Computed values

- orthorhombic N3Ni2OPr2 [#69]: DFT-PBEsol D(E) averaged from about 0.4 eV below to about 0.4 eV above EF 1.539 states/eV per atom, spin polarisation of the electronic states near the Fermi level 68.88 %, maximum spin magnetic moment on a single atom 1.312 μB
- tetragonal FeIr3 [#123], substitutional Be impurity at the Ir site (site 1 of 2), site fraction 1/24: DFT-PBEsol D(E) averaged from about 0.4 eV below to about 0.4 eV above EF 1.040 states/eV per atom, M_tot per cell 0.002 μB, maximum spin magnetic moment on a single atom 2.296 μB